Computed values

CoAuO2 in P6_3/mmc; HSE06; computed E_gap: 1.4 eV
CrVSe4 in P2/m; r²SCAN+rVV10; d(log moment)/d(log volume): 0.26; bulk modulus under hydrostatic loading: 31.9 GPa
BaSiSe3 in P2_1/c; r²SCAN+rVV10; 5p orbital population per Ba atom (occupied states): 6.0; occupied Ba 5p band center relative to the valence band maximum: -12.45 eV; 3p orbital population per Si atom (occupied states): 2.3; 4p orbital population per Se atom (occupied states): 4.8; occupied Se 4p band center relative to the valence band maximum: -1.81 eV
Ni8Al2Sb in C2/m, 121Sb Mössbauer parameters; r²SCAN; Sb isomer shift relative to InSb: 3.24 mm/s; Sb quadrupole coupling constant: 2.77 mm/s; zz component of the Sb electric-field-gradient tensor in its principal axis system: -6.33 ×10²¹ V/m²; asymmetry parameter of the electric field gradient at Sb: 0.29
BaGd2PtO5 in P4/mbm; r²SCAN; electron effective mass m*: 1.20 m_e
Pt2InGe in Pbcm; r²SCAN; 4s orbital population per Ge atom (occupied states): 1.5; centroid of the occupied Ge 4s PDOS (E_F = 0): -9.27 eV; 4p orbital population per Ge atom (occupied states): 2.6; centroid of the occupied Ge 4p PDOS (E_F = 0): -4.45 eV
VFePt2 in P4/mmm; r²SCAN; worst-axis ρ_0λ: 33.8 ×10⁻¹⁶ Ω m²
SeF in P1; r²SCAN+rVV10; 4p orbital population per Se atom (occupied states): 3.3; occupied Se 4p band center relative to the valence band maximum: -3.01 eV; 2p orbital population per F atom (occupied states): 5.3; occupied F 2p band center relative to the valence band maximum: -5.42 eV
NaAgSrBr4 in Imma; r²SCAN+rVV10; average atomic basin volume of sodium from Bader analysis: 9.4 Å³; average atomic basin volume of silver from Bader analysis: 25.5 Å³; average atomic basin volume of strontium from Bader analysis: 19.3 Å³; average atomic basin volume of bromine from Bader analysis: 41.1 Å³
CsLaHgS3 in Cmcm; r²SCAN+rVV10 shifted to the HSE06 gap; direct optical absorption onset E_onset at 1 μm⁻¹: 3.01 eV; computed energy difference ΔE (absorption onset minus band gap): 0.06 eV; direct optical absorption onset E_onset at 10 μm⁻¹: 3.74 eV; direct optical absorption coefficient α at λ = 589 nm: 0.00 per μm; ideal solar cell efficiency for a 0.5 μm thick absorber with direct absorption only: 4.4 %
Ag3MoBr6Cl2 in C2/m; r²SCAN+U+rVV10; 3p orbital population per Cl atom (occupied states): 5.5; centroid of the occupied Cl 3p PDOS (E_F = 0): -2.85 eV
Cs2NbF6 in C2/m; r²SCAN; electron effective mass m*: 36.00 m_e
Na2CuCl4 in C2/m; r²SCAN shifted to the HSE06 gap; static refractive index n(0): 1.67; electronic contribution to the dielectric constant: 2.78; index of refraction at 589 nm: 1.70; birefringence in the long-wavelength limit: 0.142; optical birefringence at 589 nm: 0.173; ν_d: 20
MgHgZn2Se4 in I-42m; r²SCAN+rVV10; electron effective mass m*: 0.14 m_e
SrAg4Bi2 in R-3m; r²SCAN (remark: elastically unstable); crystal density: 9.00 g/cm³
FeH2P3O10 in P2_1/c; r²SCAN+U; incompressibility: 34 GPa
MgTiIrGa in F-43m; r²SCAN; first-order pressure coefficient of the electronic gap: 5.6 meV/GPa; computed band-gap deformation potential dE_g/d ln V: -0.91 eV; computed hydrostatic deformation potential of the lowest direct gap (dE/d ln V): -2.12 eV; bulk modulus under hydrostatic loading: 162 GPa
CuMgIn4S8 in R3m; r²SCAN; rigidity modulus: 24.1 GPa; Young's modulus E: 65.2 GPa; Poisson's ratio: 0.35; crystal density: 4.41 g/cm³; bulk modulus under hydrostatic loading: 74.7 GPa; elastic anisotropy index Aᵁ: 0.81
EuZn5 in P6/mmm; r²SCAN; real part of the dielectric function at 633 nm: -1.6; optical dielectric constant (imaginary part, 633 nm): 23
KTl2UBr8 in P2/m; r²SCAN+rVV10; minimum U–Br interatomic distance: 2.68 angstrom; minimum Tl–Br interatomic distance: 3.02 angstrom; minimum K–Br interatomic distance: 3.17 angstrom
Ba2Ru2Ge2N in C2/m, 99Ru Mössbauer parameters; r²SCAN; δ(Ru) relative to metallic Ru: -0.21 mm/s; Ru quadrupole coupling constant: 0.10 mm/s; zz component of the Ru electric-field-gradient tensor in its principal axis system: 1.31 ×10²¹ V/m²; asymmetry parameter of the electric field gradient at Ru: 0.85
RaReH9 in P6_3/mmc; r²SCAN; electron effective mass m*: 1.40 m_e
Pd4Pt5Al4 in I4/m; r²SCAN; average atomic basin volume of palladium from Bader analysis: 17.5 Å³; average atomic basin volume of platinum from Bader analysis: 19.9 Å³; average atomic basin volume of aluminum from Bader analysis: 5.1 Å³
RbTl2MnI6 in P1; r²SCAN+U+rVV10; Tl-6s N(E_F) per eV per Tl atom: 0.22; Tl-6p N(E_F) per eV per Tl atom: 0.022; Mn-3d N(E_F) per eV per Mn atom: 0.022; I-5p N(E_F) per eV per I atom: 0.19